Simulation summary

PBEsol (partly with r2SCAN force constants) + T-matrix and Boltzmann transport gives a Pb atom occupying a Ga lattice site (Pb_Ga) in monoclinic Ga₂O₃ (octahedral Ga site, charge +1, no free-carrier scattering, 1e20 defects/cm³) (remark: the same calculation in r2SCAN missed its lab check on dopants that give free carriers; the defect's scattering is probably a little low; the longest shear waves are probably too slow) an average phonon-defect scattering rate at 1 THz due to force-constant changes only of 0.15 ns⁻¹.

HISS gives a germanium vacancy (V_Ge) in the vicinity of the Ge(001)-Al₂O₃ interface (4.7 Å into the Ge from interface 1, the upper (001) face of Ge against Al2O3, at a site bonded to 4 Ge, Fermi level at the VBM of Ge, against Ge) (remark: one site in one model; includes a wider rearrangement of the stack; not converged with the cell's size; not checked against measurements) an E_form(q = -4) of 5.67 eV.

r2SCAN+rVV10 predicts that a shorted capacitor of polar (Pca21) HfO2 (001) between Co-ended CoSi2(001) electrodes (8 cation planes thick, fluorite-type CoSi2 strained to fit the film, abrupt single-domain model, polarization counted from cubic fluorite, polarized from bottom to top, with one O moved from the film's outermost layer into the electrode at the top interface, one per 52 Å², neutral cell, planes counted from the interface that the polarization points away from) (remark: not checked against measurements; the electrode is strained by up to 5.6%) has a band shift due to the defect at cation plane 7, relative to EF of -0.11 eV and a band shift due to the defect at cation plane 8, relative to EF of 0.03 eV.

rev-vdW-DF2 gives substitutional Co on the Mo site next to Se vacancy in freestanding 2H-MoSe₂ monolayer (remark: a lower bound, as the guest's own compounds aren't counted; not checked against measurements) a Mo-rich formation energy for charge state q = 0, with cobalt supplied from its hcp metal of 3.42 eV and a Se-rich formation energy for charge state q = 0, with cobalt supplied from its hcp metal of 2.50 eV.

PBE0-D3(BJ)/SMD//B3LYP-D4 predicts that the HF + SiF₃(SiH₂OH) reaction yielding SiF₄ + SiH₃(OH) in water (undissociated molecules at 1 mol/L in pure water, no explicit solvent) (remark: checked against only a few measurements; the continuum hydrates HF too weakly) has a reaction Gibbs energy ΔrG at 25 °C of -123.0 kJ mol⁻¹.

r2SCAN-D4/SMD//B3LYP-D4 gives scission of the hafnium–oxygen bond of Hf(OH)₃-OTi(OH)₃, a cluster model of doped or mixed HfO₂, by HCl in water (3 further explicit waters, etchant at 1 mol/L, its parts already together, a path on which the metal first binds the new group) (remark: this method missed its lab check; includes the metal's uptake of water; the metal may hold too few waters; forms with a further bridge, which can be much lower, were left out) a relative Gibbs energy of TS1 (Hf-Cl formation, 25 °C, separated reactants taken as zero) of -32.4 kJ mol⁻¹, a ΔG for forming the first intermediate, with the bond unbroken and a new non-water ligand on the metal, from the separate reactants at 25 °C of -62.2 kJ mol⁻¹, a Gibbs energy ΔG at 25 °C of transition state 2 (2 hydrogen transfers) referenced to infinitely separated reactants of -24.8 kJ mol⁻¹, a G(INT2) − G(separated reactants) at 25 °C (bond intact, new non-aqua ligand on the metal) of -31.6 kJ mol⁻¹ and a free energy of the third transition state (Hf-O bond breaking) with respect to the isolated reactants at 25 °C of -17.1 kJ mol⁻¹.

DFT-r2SCAN gives a Co interstitial (Coᵢ) in zircon (O₄SiZr) (remark: a lower state may be missing) a Co local moment for q = 0 (PAW sphere) of 1.24 Bohr magnetons.

harmonic transition-state theory on rev-vdW-DF2 predicts that the reaction Si3H8* → SiH3SiH2SiH2* + H* on Si-terminated tetragonal WSi2(112) precovered with 14.5 F per nm² (1.24 nm² cell) (remark: this method missed its lab check on clean surfaces' barriers; the layer has a lower arrangement that the search missed; the surface itself rearranges; counts from the reactant's rearranged layer; the top may be too high, as its layer is in a higher form than the reactant's; may include a further rebuilding of the surface) has a log10 γ (reaction probability per gas-phase collision with the surface, no blocking by the layer, 300 °C) of -15.7.

DFT-r2SCAN gives an O atom (bonded to 2 In, 1 Ga and 1 Zn; 2.87 Å from the defect) at an O vacancy (charge 0; the missing O was bonded to 1 In and 2 Ga; nearest metals In at 1.5 Å, Ga at 1.6 Å, Ga at 2.4 Å, Zn at 2.7 Å and In at 3.4 Å) in amorphous In-Ga-Zn-O (In:Ga:Zn = 3:1:1) (remark: such values missed their lab check; a learned potential made the glass) a ¹⁷O quadrupole coupling constant (C_Q) of 3.33 MHz and a quadrupole asymmetry parameter η of 0.68.

ωB97M-V/C-PCM//B3LYP-D4 predicts that the aqueous cleavage of the Si-Ge bond of Si(GeH3)(OH)2-GeH3 (a cluster model of SiGe) by water (6 further explicit waters, in pure water, an alternative to the lowest path found, direct path with no adduct) (remark: this method missed its lab check; ωB97M-V's barriers for Ge and SiGe are far above those from measured etch rates) has a Δ‡G at 25 °C (greatest increase from the reactants or any preceding local minimum) of 79.5 kJ mol⁻¹.

BEEF-vdW on rev-vdW-DF2 geometries gives an ordered monolayer of the phosphonic acid C10H6F17O3P (R-PO(OH)2 → RPO3H* + H*, R = 1H,1H,2H,2H-perfluorodecyl, H* on a surface anion) on uncovered (110) surface of SnO₂ with the rutile structure (2.33 molecules per nm², 1 per cell) (remark: not checked against measurements; sensitive to the slab's thickness; protons moved, so the layer isn't quite the equation's product) a monolayer formation energy per molecule from the uncoated substrate and the vapor (negative values favorable) of -3.95 eV.

LAK on r2SCAN geometries predicts that an O atom (bonded to 3 Ga; 3.66 Å from the defect) at an O vacancy holding two H (charge +2; as one H on metal and a hydroxyl; the missing O was bonded to 2 Ga and 2 Zn; nearest metals Ga at 1.7 Å, Ga at 2.3 Å, Zn at 2.4 Å, Zn at 2.5 Å and Ga at 3.5 Å) in a-Ga-Zn-O (cation ratio Ga:Zn = 2:1) (remark: such values missed their lab check; a learned potential made the glass) has a ¹⁷O quadrupole coupling constant (C_Q) of 5.43 MHz.